Calculated properties

formula & space group & system & theory & remark & Mg 2p binding-energy shift from the defect-free crystal in the initial-state approximation (average of 5 atoms 2.9 Å from the defect center) [eV] & Mg 2p binding-energy shift from the defect-free crystal in the initial-state approximation (average of 3 atoms 3.0 Å from the defect center) [eV] & Mg 2p binding-energy shift from the defect-free crystal in the initial-state approximation (average of 2 atoms 4.4 Å from the defect center) [eV] \\
\hline
MgO & Fm-3m & B on Mg's site next to interstitial H, charge 0 & DFT (r2SCAN) & such values missed their lab check, which had only other elements & 0.10 & -0.23 & -0.53 \\